Simulation summary

ordered As$_{0.5}$P$_{1.5}$Bi (Cm)
functional: DFT-LDA
remark: doubtful: it relaxed to a cell whose proportions differ from the given one's by over 8%
E$_{mix}$ (ref. AsP$_5$ and AsBi$_5$, both Cm): 105.5 meV/atom